Ti<sub>2</sub>Nb<sub>3</sub>CN<sub>4</sub> [P-6m2], Va<sub>C</sub><sup>×</sup> defect, periodic cell with 40 atoms by DFT-PBEsol → DOS within ~0.4 eV of E<sub>F</sub> 0.465 states/eV per atom
intermetallic ScTiMn<sub>4</sub> [F-43m] by DFT-r2SCAN (remark: doubtful) → DOS within ~0.4 eV of E<sub>F</sub> 0.818 states/eV per atom, degree of spin polarisation around E<sub>F</sub> 25.52 %, largest local spin magnetic moment μ<sub>spin</sub> 1.445 Bohr magnetons
WReS<sub>3</sub>Se, ultrathin sheet by r2SCAN+SOC → DOS within ~0.4 eV of E<sub>F</sub> 0.386 states/eV per atom
Ti<sub>3</sub>TeSe<sub>2</sub> [C2/m] by DFT (LDA) → DOS within ~0.4 eV of E<sub>F</sub> 0.751 states/eV per atom